Simulation summary

According to DFT (r2SCAN), the 193Ir Mössbauer parameters of Ir1 Rh2 Y4 (#166) has a quadrupole splitting (Ir) of -0.10 mm/s.
According to r2SCAN with HSE06 band edges, an arsenic vacancy defect in As1 Na1 O9 W2 (#19) (remark: further charges may be stable) has a unpaired electrons (charge -2) of 1.
At the DFT (r2SCAN) level, MoN on 3C-SiC(110) shows an interface energy of 0.55 J/m².
At the DFT (r2SCAN) level, Zr3NiAu2Al3 (P-62m) shows a field gradient Vzz (Au) of -17.1 ×10²¹ V/m², a field gradient's asymmetry (Au) of 0.00, a quadrupole coupling size (Au) of 226 MHz and a highest NQR line (Au) of 113 MHz.